{"compound": "InIrZr", "space_group": "P6̄2m", "method": "r²SCAN", "Fermi-level DOS including spin-orbit effects [per eV per atom]": 0.22}
{"compound": "HfScTe₄", "space_group": "P2/m", "method": "r2SCAN+rVV10", "Fermi-level DOS including spin-orbit effects [per eV per atom]": 0.32}
{"compound": "Ir₂La₃Ge₄", "space_group": "C2/m", "method": "r²SCAN", "Fermi-level DOS including spin-orbit effects [per eV per atom]": 0.58}
{"compound": "UMgNa₂Te₄", "space_group": "P2/m", "method": "r2SCAN+rVV10", "Fermi-level DOS including spin-orbit effects [per eV per atom]": 0.30}
{"compound": "Pd₁₅Mg₄Te", "space_group": "P4/mmm", "method": "r²SCAN", "Fermi-level DOS including spin-orbit effects [per eV per atom]": 0.82}
{"compound": "La4Ni2Sn5", "space_group": "C2/m", "method": "r²SCAN", "Fermi-level DOS including spin-orbit effects [per eV per atom]": 0.54}
{"compound": "SnIr₂LaSb", "space_group": "P4/nmm", "method": "r²SCAN", "Fermi-level DOS including spin-orbit effects [per eV per atom]": 0.51}
{"compound": "Au₆CaSi₂", "space_group": "P4/mmm", "method": "r²SCAN", "Fermi-level DOS including spin-orbit effects [per eV per atom]": 0.30}